First-principles data

## orthorhombic ordered AlP$_{0.5}$As$_{0.5}$ [Pca2$_{1}$, no. 29], neutral vacancy on the aluminum sublattice (VAl) (next to 3 As and 1 P), 32-atom cell, from the pure elements
DFT (LDA) results
remark: doubtful: it includes the strain energy of another functional's geometry
defect formation energy: 3.33 eV